Simulation summary

LaY3Ni8 (space group Cm, #8), neutral missing nickel atom (v_Ni) (site 3 of 4), 36-atom cell, from the pure elements by r2SCAN+rVV10 => E_form 1.95 eV